DFT results

Crystal, System, Theory, Remark, Hf 4f7/2 CLS relative to the substrate component [eV]
clean monoclinic HfO2(001) slab, "surface Hf atom (bonded to 4 O and 2 H, and to Si of the adsorbate; 0.8 Å below the adsorbate-free surface's top heavy atom) beside intact adsorbed trisilylamine, adsorbate coverage of 0.95 per nm²", PBEsol ΔSCF on r2SCAN+rVV10 geometries, "its lab check passed, but had no case like this; the surface is metastable, as it has a lower form; at best metastable, as a reacted form is lower; a bond of the surface opens; less sure for a transition metal in a compound", -0.14